{"compound": "reaction Ti(C6H6)2* → Ti(cyclo[CCHCHCHCHCH])(C6H6)* + H* on Al-terminated Al3Ti(110)", "method": "RPBE//rev-vdW-DF2", "remark": "this method puts whole depositions too far uphill", "reaction energy (each species adsorbed separately) [eV]": 0.02}
{"compound": "one added water molecule (whole or as two hydroxyls) in amorphous In-Ga oxide (In:Ga = 3:1)", "system": "at a site beside a void where it rests at charge 0 as two hydroxyls, with O bonded to Ga at 1.94 Å, In at 2.18 Å, and O bonded to In at 2.21 Å, In at 2.23 Å, Fermi level at the conduction band minimum, against water vapour", "method": "DD-PBE0", "remark": "a learned potential made the glass; not checked against measurements, and a related check on crystals missed; without dispersion; one site in one model", "formation energy (charge 0) [eV]": -1.05}
{"compound": "pristine (111) facet of Ag", "system": "ordered monolayer of the thiol C12H10S (R-SH → RS* + ½ H2, R = biphenyl-4-yl)", "method": "rev-vdW-DF2", "remark": "this kind of calculation missed its lab check; without the metal adatoms that real thiolates bind", "packing density with the lowest energy per molecule (out of 3.47, 3.97 and 4.63) [molecules/nm²]": 3.47}
{"compound": "amorphous Al2O3 with 7.2 OH groups/nm²", "system": "C atom (bonded to 3 H and C; one of 2 alike) of intact adsorbed AlMe2(OiPr), coverage 0.90 per nm²", "method": "HSE06 ΔSCF on r²SCAN+rVV10 geometries", "remark": "its lab check passed, but had no case like this; one small patch, and a learned potential made the glass; the surface is metastable, as it has a lower form; a bond of the surface opens", "core-level C 1s binding energy (from the vacuum level of the adsorbate-free surface, calibrated to one measured line) [eV]": 289.91}
{"compound": "4H-SiC", "system": "carbon–phosphorus complex (C_i–P_Si), 4H polytype, charge +1, Cs symmetry, local vibrational mode: the highest of 4, mainly a stretch of C-C", "method": "DFT (r2SCAN)", "remark": "the ground state's spin is unsure", "harmonic wavenumber [cm-1]": 1481, "harmonic wavenumber (¹³C in place of ¹²C at the defect's C) [cm-1]": 1454, "harmonic wavenumber (¹³C in place of ¹²C at a C 1.36 Å from the defect's C) [cm-1]": 1450}
{"compound": "amorphous In-Ga-Zn oxide (In:Ga:Zn = 1:1:2)", "system": "In atom (neighbours O at 2.06, 2.09 and 2.09 Å; nearest metal Zn at 3.05 Å; 1.82 Å from the defect) with the most spin in its sphere at an O vacancy (charge +1; the missing O was bonded to 1 In, 1 Ga and 2 Zn; nearest metals In at 1.8 Å, Zn at 2.4 Å, Zn at 2.4 Å, Ga at 2.7 Å and Zn at 3.4 Å)", "method": "HSE06 on r²SCAN geometries", "remark": "not checked against measurements; a learned potential made the glass; this method's Ga and In couplings were 30 to 70% too small in two measured radicals; the isotropic part lacks core polarization; this form is never the stable one in HSE06", "isotropic ¹¹⁵In hyperfine coupling [MHz]": 4816, "principal ¹¹⁵In hyperfine value (smallest in size) [MHz]": 4699, "principal ¹¹⁵In hyperfine value (middle in size) [MHz]": 4702, "principal ¹¹⁵In hyperfine value (largest in size) [MHz]": 5046}
{"compound": "freestanding (100)-oriented nonpolar Pbcn ZrO2 thin film with a thickness of 6 cation layers", "system": "indexed on a 5.0 × 5.6 × 5.2 Å cell, with 1 H2O taken up on each face per 29 Å² cell", "method": "r²SCAN+rVV10", "remark": "not checked against measurements; the Pbcn crystal isn't quite a minimum; sensitive to the arrangement of H; the k-mesh can miss a band edge", "ionisation energy (mean of both faces) [eV]": 6.92, "electron affinity (mean of both faces) [eV]": 2.43, "calculated band gap (counting any surface states) [eV]": 4.49}
{"compound": "bare amorphous InGaZnO4", "system": "C atom (bonded to 2 O, and to O of the surface) of intact adsorbed CO2, coverage 0.86 per nm²", "method": "PBEsol ΔSCF on r²SCAN+rVV10 geometries", "remark": "not checked against measurements; one small patch, and a learned potential made the glass; a bond of the surface opens; less sure, as electrons probably drifted into a level that the hole pulls down", "core-level C 1s binding-energy shift (relative to C bonded to 2 O in gaseous CO2) [eV]": -2.04}
{"compound": "Cu1 Lu1 Sb2", "space_group": "#129", "system": "r2SCAN structure", "method": "r²SCAN with spin–orbit coupling + Boltzmann transport with a constant relaxation time", "remark": "the same calculation in r2SCAN missed its lab check on Hall coefficients for a constant mean free path; the mean Hall coefficient's sign depends on the scattering that is assumed; so anisotropic that a polycrystal's value can lie far from the mean", "ordinary weak-field Hall coefficient at 295 K (negative if electron-like) (field along a) [×10⁻¹⁰ m³/C]": -8.43, "ordinary weak-field Hall coefficient at 295 K (negative if electron-like) (field along c) [×10⁻¹⁰ m³/C]": 0.515, "ordinary weak-field Hall coefficient at 295 K (negative if electron-like) (averaged over directions) [×10⁻¹⁰ m³/C]": -5.45}
{"compound": "gas-phase formation of Zn(C2H5)(HCOO) and C2H6 from Zn(C2H5)2 and HCOOH by protonolysis", "method": "CCSD(T)//ωB97X-D3(BJ)", "reaction enthalpy at 298 K [kJ/mol]": -137.7}
{"compound": "pristine ruthenium (0001) substrate", "system": "surface Ru atom (bonded to 9 Ru, and to Ti and I of the adsorbate; level with the adsorbate-free surface's top heavy atom; one of 3 alike) beside reacted TiI4 (split into I3Ti (on Ru) and I (on Ru)), coverage 0.99 per nm²", "method": "r²SCAN+rVV10", "remark": "other products may be lower", "shortest bond length Ru-Ru [Å]": 2.59, "longest bond length Ru-Ru [Å]": 2.84, "bond length Ru-Ti (to the adsorbate) [Å]": 2.44, "bond length Ru-I (to the adsorbate) [Å]": 2.86}
{"compound": "the gas-phase dissociative electron attachment e⁻ + AlFCl → AlCl⁻ + F", "method": "B2GP-PLYP-D3(BJ)//ωB97X-D3(BJ)", "remark": "not checked against measurements", "thermochemical threshold energy at 0 K [eV]": 4.54}
{"compound": "amorphous oxide of In and Zn in the atomic ratio 2:1", "system": "In atom (neighbours O at 2.05, 2.12, 2.15 and 2.35 Å; nearest metal In at 3.25 Å; 1.46 Å from the defect) with the most spin in its sphere at an O vacancy (charge +1; the missing O was bonded to 3 In; nearest metals In at 1.5 Å, In at 1.9 Å, In at 3.4 Å, Zn at 3.5 Å and In at 3.5 Å)", "method": "LAK on r²SCAN geometries", "remark": "not checked against measurements; a learned potential made the glass; it may ionize in a larger cell; the isotropic part lacks core polarization; this form is never the stable one in HSE06", "isotropic ¹¹⁵In hyperfine coupling [MHz]": 2288, "principal ¹¹⁵In hyperfine value (smallest in size) [MHz]": 2202, "principal ¹¹⁵In hyperfine value (middle in size) [MHz]": 2208, "principal ¹¹⁵In hyperfine value (largest in size) [MHz]": 2453}
{"compound": "gas-phase reaction Hf(CH3)2Cp2 + SiH3NHSiH3 → Hf(N(SiH3)2)(CH3)Cp2 + CH4", "system": "second reactant: a molecular model of an imide bridge; surface modeled: silicon nitride", "method": "ωB97X-D3(BJ)", "Hf-C distance (reacting bond in the first reactant) [Å]": 2.25, "Hf-C Mayer bond order (reacting bond in the first reactant)": 1.07, "Hirshfeld charge on the Hf in the first reactant [e]": 0.53, "H-N distance (reacting bond in the second reactant) [Å]": 1.01, "H-N Mayer bond order (reacting bond in the second reactant)": 0.91}
{"compound": "clean C54-TiSi2(001) surface", "system": "reaction aniline → C6H6N* + H* (by C-H scission), 1.57 nm² cell, gas at 10 Pa", "method": "transition-state theory on rev-vdW-DF2//r²SCAN+rVV10", "remark": "this method missed its lab check on sticking probabilities; assumes that the H is carried off; includes a rearrangement of the surface; the slab has a lower form; with estimated vibrations", "log10 of the net rate per site in s⁻¹, ignoring competing reactions (150 °C)": 0.8, "log10 of the net rate per site in s⁻¹, ignoring competing reactions (250 °C)": 2.9, "log10 of the net rate per site in s⁻¹, ignoring competing reactions (350 °C)": 2.6, "log10 of the net rate per site in s⁻¹, ignoring competing reactions (450 °C)": 2.1}
{"compound": "layered hexagonal (held flat) GaN with Hf on 6.25% of the cation sites and compensating vacancies on 2.08% of the cation sites", "system": "stress-free, one quasi-random Ga44Hf3N48 cell", "method": "DFT (r2SCAN)", "remark": "not checked against measurements", "lattice constant a [Å]": 3.322, "lattice constant c [Å]": 4.773}
{"compound": "a-In2O3", "system": "In atom (neighbours O at 2.07, 2.14, 2.24, 2.24, 2.26 and 2.33 Å; nearest metal In at 3.20 Å; 5.22 Å from the defect) at an O vacancy (charge +1; the missing O was bonded to 3 In; nearest metals In at 2.0 Å, In at 2.1 Å, In at 2.5 Å, In at 3.4 Å and In at 3.7 Å)", "method": "LAK on r²SCAN geometries", "remark": "not checked against measurements; a learned potential made the glass; the isotropic part lacks core polarization; this form is never the stable one in HSE06", "isotropic ¹¹⁵In hyperfine coupling [MHz]": 48.0, "principal ¹¹⁵In hyperfine value (smallest in size) [MHz]": 46.1, "principal ¹¹⁵In hyperfine value (middle in size) [MHz]": 46.3, "principal ¹¹⁵In hyperfine value (largest in size) [MHz]": 51.6}
{"compound": "amorphous In-Ga-Zn oxide (In:Ga:Zn = 2:1:1)", "system": "O atom (bonded to 1 In, 1 Ga and 1 Zn; 3.24 Å from the defect) at interstitial H (charge +1; as a hydroxyl; nearest metals In at 2.4 Å, In at 2.5 Å, Ga at 2.6 Å, In at 2.8 Å and In at 3.0 Å)", "method": "DFT (r2SCAN)", "remark": "such values missed their lab check; a learned potential made the glass", "quadrupole coupling C_Q of ¹⁷O [MHz]": 4.56, "field-gradient asymmetry η": 0.50}
{"compound": "amorphous indium gallium zinc oxide with an atomic ratio of In:Ga:Zn = 1:3:6", "system": "O atom (bonded to 1 Ga and 2 Zn at 1.80 to 1.99 Å), defect-free, quenched sample 2", "method": "DFT (r2SCAN)", "remark": "such values missed their lab check; a learned potential made the glass", "quadrupole coupling C_Q of ¹⁷O [MHz]": 5.57, "field-gradient asymmetry η": 0.30}
{"compound": "C diffusion along the Σ3 (112)[1-10] symmetric tilt grain boundary in bcc Mo", "method": "DFT-PBEsol", "remark": "the same calculation in r2SCAN missed its lab check", "segregation energy from its most stable site in bulk Mo (negative if bound) [eV]": -1.33}
{"compound": "In-P bond breaking by H2O, with assistance from NH3, in the water-solvated In(OH)2(H2O)-PH2 cluster model of InP", "system": "3 further explicit waters, etchant at 1 mol/L, hydrolysis", "method": "r²SCAN-D4/SMD//B3LYP-D4", "remark": "this method missed its lab check; in ωB97M-V/SMD it lies below a neighboring minimum, so is no barrier from that side; includes the metal's uptake of water; the metal may hold too few waters", "Gibbs energy of the second transition state relative to the separated reactants (In-P breaks, 25 °C) [kJ/mol]": 16.5}
{"compound": "gas-phase dissociative electron attachment e⁻ + Ga(OMe)3 → Ga(OMe)2 + OCH3⁻", "method": "r²SCAN-D4//ωB97X-D3(BJ)", "remark": "not checked against measurements", "thermochemical threshold energy at 0 K [eV]": 2.01}
{"compound": "amorphous HfO2 with 6.7 OH groups/nm²", "system": "surface Hf atom (bonded to 6 O, and to O of the adsorbate; 3.2 Å below the adsorbate-free surface's top heavy atom) beside intact adsorbed acetylacetone (enol), coverage 0.84 per nm²", "method": "r²SCAN ΔSCF on r²SCAN+rVV10 geometries", "remark": "its lab check passed, but had no case like this; one small patch, and a learned potential made the glass; its calibration, in a metal, may not carry over; less sure for a transition metal in a compound", "core-level Hf 4f7/2 binding energy (from the vacuum level of the adsorbate-free surface, calibrated to one measured line) [eV]": 20.85}
{"compound": "Zn(Me-amd)(C2H5) adsorbed on Ir(111)", "system": "Me-amd: N,N'-dimethylacetamidinate", "method": "optB88-vdW//rev-vdW-DF2", "remark": "the same calculation in rev-vdW-DF2 missed its lab check", "adsorption energy (negative if bound) [eV]": -3.03, "formation energy (against Zn(s), CH4(g), NH3(g) and H2(g)) [eV]": 3.50}
{"compound": "gas-phase reaction AlH(CH3)I → Al(CH3)I + H", "method": "ωB97M-V//PBE0-D3(BJ)", "remark": "not checked against measurements", "reaction enthalpy at 298 K [kJ/mol]": 350.9}
{"compound": "Cl-terminated Si(100)-(2×1), one Cl per surface dimer atom", "system": "reaction Cl* + SiH4 → H* + SiH3Cl, 1.18 nm² cell", "method": "rev-vdW-DF2//r²SCAN+rVV10", "remark": "not checked against measurements; the gaseous product is hardly bound there", "reaction energy (from the separated reactants to the adsorbed products) [eV]": 0.11}
{"compound": "Ti(0001) with 0.8 F per nm² on its terrace", "system": "etch step *TiF2 + *F → TiF3(g) (the Ti is an adatom, and takes F from the terrace), 1.19 nm² cell", "method": "rev-vdW-DF2//r²SCAN+rVV10", "remark": "not checked against measurements; its electronic state is in doubt; r2SCAN+rVV10's magnetism here may be an artefact", "activation barrier [eV]": 0.67, "reverse barrier (from an intermediate) [eV]": 0.06}
{"compound": "•Ga≡N3 defect near the interface of Si3N4 on polar-face GaN", "system": "0.6 Å into the GaN from interface 1, the Ga face, (0001), of GaN against Si3N4, total charge 0, reaction: Ga• + H2 → Ga-H + H", "method": "r²SCAN+rVV10", "remark": "one path at one site in one model; the released atom ends up bonded, not free; the H2 is bound to the site; not checked against measurements", "forward barrier [eV]": 0.61, "reverse barrier [eV]": 1.26, "reaction energy (final less initial state) [eV]": -0.65}
{"compound": "W", "space_group": "#229", "system": "magnesium on a lattice site (Mg_W)", "method": "DFT (r2SCAN)", "remark": "the same calculation in PBEsol missed its lab check", "relaxation volume [Å³]": 0.3, "slope of the formation energy with tensile biaxial strain in the (110) plane [meV/%]": -8, "slope of the formation energy with tensile strain under uniaxial stress along [100] [meV/%]": -3}
{"compound": "gaseous RhHCl2", "system": "name: dichlorohydridorhodium", "method": "r²SCAN-D4//ωB97X-D3(BJ)", "remark": "not checked against measurements", "anion vertical detachment energy [eV]": 3.36}
{"compound": "a free-standing (111) film of 5 cation layers cut from polar orthorhombic (Pca21) Hf0.5Zr0.5O2", "system": "polar axis c, Hf and Zr in alternate planes, with 3 H2O taken up on each face and 1 × (H⁺ taken off on the positive face and H⁺ added on the negative face) per 45 Å² cell", "method": "r²SCAN+rVV10", "remark": "not checked against measurements; rough", "energy of a triplet state above the singlet [eV]": 4.8}
{"compound": "Pca2₁ Hf0.5Zr0.5O2 with 6.25% Al on cation sites, compensated by vacancies on 1.56% of O sites", "system": "(001) film at 0% biaxial strain, one quasi-random Hf15Zr15Al2O63 cell, uniform polarization reversal through the tetragonal structure", "method": "r²SCAN+rVV10", "remark": "not checked against measurements; the tetragonal structure is distorted", "switching barrier [meV per formula unit]": 49.1, "energy of the reversed state relative to the start, with the dopants left in place [meV per formula unit]": 38.3, "spontaneous polarization (half the charge switched along c) [μC/cm²]": 43.3}